Zr2VAl3 in R-3m (-2.4% uniaxial strain along [0001]) was studied in LDA, where its density of states N(E) averaged over approximately E<sub>F</sub> ± 0.2 eV equals 1.039 states/eV per atom and its largest on-site spin moment equals 0.000 μ_B.

PtV<sub>2</sub> in Fmmm was studied in PET-OMat-S (machine-learned potential), where its softest optical mode frequency at q = 0 (negative if unstable) equals 124.6 1/cm.

Within SG4, Zn<sub>3</sub>Hg<sub>2</sub>S<sub>2</sub>Te<sub>3</sub> in R3m (remark: doubtful: it includes the strain energy of another functional's geometry) is found to have a ΔH<sub>f</sub> of -0.27 eV/atom.

Within DD-RSH-CAM, Nb<sub>3</sub>Sr<sub>2</sub>CsO<sub>10</sub> in P4/mmm is found to have a computed minimum direct band gap of 4.632 eV.